Calculated properties

rev-vdW-DF2 run on the reaction cyclo[CCCH2CH2CCHCH2CH]* → cyclo[CCCH2CH2CCCH2CH]* + H* on Ru(0001) finished: C-H distance in the transition state (breaking bond) = 1.50 Å, magnitude of the transition state's imaginary frequency (rigid slab) = 798 cm-1, net Bader charge on the adsorbate in the transition state = -1.01 e, zero-point correction to the forward barrier = -0.11 eV